Task: estimate the DD-r2SCAN + one-dimensional multiphonon theory with HSE06 coupling result for a vacancy of Hf in monoclinic HfO2 [P21/c] (net spin 0 μB at charge -2 and 1 μB at charge -3, in a metastable form at charge -2) (remark: one charge is never the lowest (negative U); a lower electronic state was found; one vibration describes it poorly; the host also self-traps holes; other routes probably dominate; such values missed their lab check badly, and real capture can be far faster).
Answer: direct MPE hole capture cross section at room temperature (initial charge -3) 1.1e-15 cm²

Task: estimate the HISS + one-dimensional multiphonon theory with HSE06 coupling result for Os on Ga's site in InGaZnO4 [P2/m] (with its cations ordered, net spin 2 μB at charge +1 and 3 μB at charge 0) (remark: a lower electronic state was found; other routes probably dominate; near or past the s-wave limit, so it only shows fast capture; such values missed their lab check badly, and real capture can be far faster).
Answer: electron-capture cross section of the +1 charge state at room temperature, direct multiphonon process 9.9e-14 cm²

Task: estimate the HISS + one-dimensional multiphonon theory with HSE06 coupling result for Pt(Si) in β-trisilicon tetranitride (overall spin moment 1 μB when the defect charge is +1, 0 μB when it is 0) (remark: depends on where the coupling is taken; such values missed their lab check badly, and real capture can be far faster).
Answer: direct MPE hole capture cross section at room temperature (initial charge 0) 2.6e-16 cm²

Q: What does HSE06 + one-dimensional multiphonon theory give for Cu(Si) in 4H-carborundum (Si_h site, net magnetic moment 1 μB when the charge is -2 and 0 μB when it is -3) (remark: such values missed their lab check badly, and real capture can be far faster)?
A: The electron-capture cross section of the -2 charge state at room temperature, direct multiphonon process is 1.7e-19 cm², the electron-capture cross section of the -2 charge state at 150 K, direct multiphonon process is 1.5e-20 cm², the electron-capture cross section of the -2 charge state at 450 K, direct multiphonon process is 5.1e-19 cm², the Cn (300 K, direct multiphonon capture, defect charge q = -2 before capture) is 3.3e-12 cm³/s and the local Arrhenius activation energy of the electron-capture cross-section σn at about 300 K, trap charge -2 before capture is 0.08 eV.

Task: estimate the r2SCAN + one-dimensional multiphonon theory with HSE06 coupling result for Ru(i) in gallium mononitride (overall spin moment 0 μB when the defect charge is +2, 1 μB when it is +1) (remark: one charge is never the lowest (negative U); from an extrapolated curve; other routes probably dominate; such values missed their lab check badly, and real capture can be far faster).
Answer: electron-capture cross section of the +2 charge state at room temperature, direct multiphonon process 1.6e-15 cm²

Task: estimate the DD-r2SCAN + one-dimensional multiphonon theory with HSE06 coupling result for Ti(i) in elemental silicon (overall spin moment 2 μB when the defect charge is +2, 3 μB when it is +1) (remark: this level is far from its measurements; from an extrapolated curve; depends on where the coupling is taken; such values missed their lab check badly, and real capture can be far faster).
Answer: direct MPE hole capture cross section at room temperature (initial charge +1) 6.9e-18 cm²

Q: What does HSE06 + one-dimensional multiphonon theory give for Sb(Al) in corundum (aluminum(III) oxide) (overall spin moment 1 μB when the defect charge is +1, 0 μB when it is 0) (remark: one charge is never the lowest (negative U); from an extrapolated curve; other routes probably dominate; such values missed their lab check badly, and real capture can be far faster)?
A: The electron-capture cross section of the +1 charge state at room temperature, direct multiphonon process is 3.3e-21 cm², the electron-capture cross section of the +1 charge state at 150 K, direct multiphonon process is 1e-21 cm², the electron-capture cross section of the +1 charge state at 450 K, direct multiphonon process is 2.2e-20 cm², the Cn (300 K, direct multiphonon capture, defect charge q = +1 before capture) is 6.2e-14 cm³/s and the local Arrhenius activation energy of the electron-capture cross-section σn at about 300 K, trap charge +1 before capture is 0.09 eV.